Computed values

Compound	Symmetry	Method	Magnetic moment per atom [μB/atom]
CsWH<sub>2</sub>Cl<sub>8</sub>	P-1	r²SCAN+U+rVV10	0.00